{"formula": "AlGaPdBa", "sg": "R3m, #160", "xc": "DFT-r2SCAN", "interband contribution to ε_2 at 3 eV": 5.8, "interband contribution to ε_2 at 5 eV": 5.4}
{"formula": "MnPbNaBr5", "sg": "C2/c, #15", "xc": "r2SCAN+U+rVV10", "principal EFG component V_zz at the Mn site [×10²¹ V/m²]": 1.09, "η of the EFG at Mn": 0.41, "magnitude of C_Q(Mn) [MHz]": 8.69, "position of the highest-frequency peak in the manganese NQR spectrum [MHz]": 2.53}
{"formula": "MnTa2S6", "sg": "C2/m", "xc": "DFT-HSE06", "theoretical smallest direct gap [eV]": 0.62, "theoretical E_g (with SOC) [eV]": 0.51}
{"formula": "V3NiS6", "sg": "P-1, #2", "xc": "DFT-HSE06", "smallest principal electron effective mass [m0]": 0.50, "largest eigenvalue of the electron effective-mass tensor [m0]": 3.3, "m_e* (DOS) [m0]": 0.86, "N_c at 300 K [cm^-3]": 2e+19, "hole effective mass [m0]": 1.1, "smallest principal hole effective mass [m0]": 0.55}
{"formula": "InLa2Si2", "sg": "P4/mbm, #127", "xc": "DFT-r2SCAN", "σ_abs/V for a small spherical nanoparticle in water at λ = 400–700 nm [μm²/μm³]": 15, "σ_abs/V for a small spherical nanoparticle in water at λ = 700–1350 nm [μm²/μm³]": 4.5}
{"formula": "MoCu2RbBr8", "sg": "P-1, #2", "xc": "r2SCAN+U+rVV10 shifted to the HSE06 gap", "refractive index extrapolated to infinite wavelength": 2.15, "high-frequency relative permittivity": 4.62, "589 nm refractive index": 2.06, "birefringence in the long-wavelength limit": 0.405, "refractive-index anisotropy at 589 nm": 0.666, "E_onset (direct absorption, α = 1/μm) [eV]": 1.36}
{"formula": "ZnRh2YCa", "sg": "Imm2, #44", "xc": "DFT-r2SCAN", "mean net atomic charge of Ca from Bader analysis [e]": 1.31, "mean net atomic charge of Y from Bader analysis [e]": 1.63, "mean net atomic charge of Rh from Bader analysis [e]": -1.41, "mean net atomic charge of Zn from Bader analysis [e]": -0.12}
{"formula": "Pt9Al2Sn", "sg": "P4/mmm", "xc": "DFT-r2SCAN", "real part of the dielectric function at 633 nm": 6.5, "ε″(633 nm)": 45}